MoMn4SiC in Cmc21 by r2SCAN => Mo 4d orbital occupancy per atom 5.4, centre of gravity of the occupied Mo 4d states with respect to the Fermi energy -2.77 eV, Mn 3d orbital occupancy per atom 5.7, centre of gravity of the occupied Mn 3d states with respect to the Fermi energy -2.63 eV, Si 3p orbital occupancy per atom 3.2, centre of gravity of the occupied Si 3p states with respect to the Fermi energy -4.30 eV
lithium superoxide in Pbca by r2SCAN => B0 57 GPa